Calculated properties

formula; symmetry; theory; result
dmitryivanovite (CaAl2O4); -; r²SCAN; "electron density of states mass 0.43 m_e; effective density of conduction states at 300 K 7.2e+18 per cm³; distance to the next conduction band 1.50 eV; hole mass 42 m_e; hole density of states mass 23 m_e; effective density of valence states at 300 K 2.7e+21 per cm³"
AgCo(SeO4)2; #12; r²SCAN+U; "electron density of states mass 2.8 m_e; effective density of conduction states at 300 K 1.2e+20 per cm³; distance to the next conduction band of its spin 2.94 eV; hole mass 4.2 m_e; hole density of states mass 5.0 m_e; effective density of valence states at 300 K 2.8e+20 per cm³"
Sb3O4F; #14; r²SCAN; "electron density of states mass 2.6 m_e; effective density of conduction states at 300 K 1e+20 per cm³; distance to the next conduction band 0.00 eV; hole mass 1.8 m_e; hole density of states mass 1.8 m_e; effective density of valence states at 300 K 6e+19 per cm³"
MnCr2Se2S2; #216; r²SCAN; "electron density of states mass 0.70 m_e; effective density of conduction states at 300 K 1.5e+19 per cm³; distance to the next conduction band of its spin 0.11 eV; distance to the conduction bottom of the other spin 0.56 eV; hole mass 3.7 m_e; hole density of states mass 6.4 m_e"
PrNdNb2O8; I-4; r²SCAN; "electron density of states mass 8.2 m_e; effective density of conduction states at 300 K 5.9e+20 per cm³; distance to the next conduction band 0.01 eV; hole mass 3.1 m_e; hole density of states mass 7.3 m_e; effective density of valence states at 300 K 4.9e+20 per cm³"
C22H24CuN14O6; #2; r²SCAN+rVV10; "electron density of states mass 12 m_e; effective density of conduction states at 300 K 1e+21 per cm³; distance to the next conduction band of its spin 0.95 eV; distance to the conduction bottom of the other spin 0.95 eV; hole mass 38 m_e; hole density of states mass 11 m_e"
Cu2CoF6; #12; r²SCAN+U; "electron density of states mass 15 m_e; effective density of conduction states at 300 K 1.5e+21 per cm³; distance to the next conduction band of its spin 0.00 eV; hole mass 18 m_e; hole density of states mass 21 m_e; effective density of valence states at 300 K 2.4e+21 per cm³"
Rb3Ca2PuO6; #12; r²SCAN; "electron density of states mass 28 m_e; effective density of conduction states at 300 K 3.7e+21 per cm³; distance to the next conduction band of its spin 0.37 eV; hole mass 15 m_e; hole density of states mass 11 m_e; effective density of valence states at 300 K 8.6e+20 per cm³"
CsCr(CO3)2; #148; r²SCAN+U; "electron density of states mass 6.7 m_e; effective density of conduction states at 300 K 4.4e+20 per cm³; distance to the next conduction band of its spin 0.37 eV; distance to the conduction bottom of the other spin 0.70 eV; hole mass 6.3 m_e; hole density of states mass 13 m_e"
MnSiF6·6H2O; #147; r²SCAN+U+rVV10; "electron density of states mass 0.36 m_e; effective density of conduction states at 300 K 5.3e+18 per cm³; distance to the next conduction band of its spin 1.48 eV; distance to the conduction bottom of the other spin 0.17 eV; hole density of states mass 23 m_e; effective density of valence states at 300 K 2.8e+21 per cm³"
C8H24O12Si8; #148; r²SCAN+rVV10; "electron density of states mass 0.57 m_e; effective density of conduction states at 300 K 1.1e+19 per cm³; distance to the next conduction band 1.55 eV; hole density of states mass 15 m_e; effective density of valence states at 300 K 1.5e+21 per cm³; distance to the next valence band 0.43 eV"
Pr5C2Cl9; P-1; r²SCAN; "electron density of states mass 1.6 m_e; effective density of conduction states at 300 K 5e+19 per cm³; distance to the next conduction band 0.23 eV; hole mass 7.2 m_e; hole density of states mass 8.7 m_e; effective density of valence states at 300 K 6.4e+20 per cm³"
Sr2AgCuSe2F2; P-4m2; r²SCAN; "electron density of states mass 0.30 m_e; effective density of conduction states at 300 K 4.2e+18 per cm³; distance to the next conduction band 1.59 eV; hole mass 1.1 m_e; hole density of states mass 4.0 m_e; effective density of valence states at 300 K 2e+20 per cm³"
Ba2CoTiO6; #12; r²SCAN+U; "electron density of states mass 12 m_e; effective density of conduction states at 300 K 9.8e+20 per cm³; distance to the next conduction band of its spin 0.11 eV; hole mass 4.8 m_e; hole density of states mass 3.9 m_e; effective density of valence states at 300 K 2e+20 per cm³"
Ag3SbS4; Pmn21; r²SCAN; "electron density of states mass 0.13 m_e; effective density of conduction states at 300 K 1.2e+18 per cm³; distance to the next conduction band 0.75 eV; hole mass 0.97 m_e; hole density of states mass 1.2 m_e; effective density of valence states at 300 K 3.3e+19 per cm³"
Ba8SrCa3W4O24; #2; r²SCAN; "electron density of states mass 1.7 m_e; effective density of conduction states at 300 K 5.6e+19 per cm³; distance to the next conduction band 0.01 eV; hole mass 6.4 m_e; hole density of states mass 8.2 m_e; effective density of valence states at 300 K 5.9e+20 per cm³"